First-principles data

BEEF-vdW gives a silicon atom occupying a gallium lattice site (Si_Ga) in tetragonal Sc₃ZnGa₂ in P4/mmm, No. 123 (1 in 8) an electronic DOS in a window of about ±0.4 eV centered on the Fermi energy of 0.610 states/eV per atom.
hybrid DFT (HSE06) predicts that a neutral Ge-on-Pd antisite (5-fold site) in La2Pd3Ge5 in C2/c (40-atom cell) has an electronic DOS in a window of about ±0.4 eV centered on the Fermi energy of 0.265 states/eV per atom.
DFT-LDA predicts that the (100) surface of Ca2Cu2Ga in C2/c (13.7 Å film) has a workfunction of 2.79 eV.
DFT-LDA gives tetragonal VCoNi₂ in P4/mmm, No. 123 (remark: doubtful: the average over energy may be far from the value at the Fermi level itself, and can even change the other way) an electronic DOS in a window of about ±0.4 eV centered on the Fermi energy of 1.098 states/eV per atom.
HISS predicts that Mo substituting for Ti in C49 TiSi2 in Cmcm (25% Mo) has an electronic DOS in a window of about ±0.4 eV centered on the Fermi energy of 0.291 states/eV per atom.
DFT (r2SCAN) predicts that an antimony atom occupying an arsenic lattice site (Sb_As) in hexagonal Nb₂BAs in P6₃/mmc, No. 194 (1 in 8) has a unit-cell edge length a of 3.395 Å, a length of lattice vector c of 12.11 Å, a mean distance between the dopant and its 6 nearest neighbours of 2.749 Å and a volume change per atom of 1.357 %.
DFT (PBEsol) predicts that a monoclinic ZrTiTe₃(010) slab in P2₁/m, No. 11 (7.6 Å film) has a workfunction of 4.63 eV.
r2SCAN+rVV10 gives a sheet of ZrTi2Sn2S10 a calculated largest energy gap near the Fermi level of 0.907 eV and a calculated ε(lowest unoccupied) − ε(highest occupied) of 0.907 eV.
hybrid DFT (HSE06) gives cubic MnPd₂Sn in Fm-3m, No. 225 an electronic DOS in a window of about ±0.2 eV centered on the Fermi energy of 0.303 states/eV per atom, a spin polarization ratio near the Fermi energy of -6.85 % and a maximum spin magnetic moment on a single atom of 4.490 Bohr magnetons. When MnPd2Sn (Fm-3m) is measured, the ordered moment is 4.2 μB (for Mn).
DFT (r2SCAN) predicts that a tetragonal UNCl(100) slab in P4/nmm, No. 129 (15.3 Å film) (remark: doubtful: it includes the strain energy of another functional's geometry) has a surface formation energy of 0.79 J/m².
EAM (force field) predicts that monoclinic Ag₉PdCu₆ in Pm, No. 6 (close pair) has a binding energy E_b of the defect pair (negative for attraction) of -0.084 eV.
DFT (PBEsol) predicts that a zirconium atom occupying a titanium lattice site (Zr_Ti) (12-fold site) in tetragonal Ti₃B₂ in P4/mbm, No. 127 (1 in 18) has a substitution energy E_sub of 0.80 eV.
HISS gives the (11-20) surface of MgZn4S4Te in R3m (3.9 Å film) (remark: doubtful: it includes the strain energy of another functional's geometry) a surface formation energy of 0.32 J/m².
hybrid DFT (HSE06) predicts that Cd substituting for Ag (site 2 of 2) in Ag3AsS4 in Pmn21 (1 in 12) has a calculated ε(lowest unoccupied) − ε(highest occupied) of 0.000 eV.
PET-MAD-S 1.6 (machine-learned potential) gives Pb4Sn4S2Te3Se3 in P2/m a shear modulus (VRH average) of 22.85 GPa, a Young's modulus (Voigt–Reuss–Hill average) of 58.62 GPa, a maximum zone-centre phonon frequency ω_max of the modelled cell of 202.2 1/cm, an isotropic Poisson ratio (VRH) of 0.283, a polycrystalline longitudinal elastic wave velocity v_l of 3.304 km s⁻¹ and an aggregate shear-wave velocity V_S of 1.819 km s⁻¹.
SG4 predicts that a tetragonal Rb₄GaI₅(100) slab in I4, No. 79 (5.6 Å film) (remark: doubtful: it includes the strain energy of another functional's geometry) has a surface formation energy of 0.09 J/m².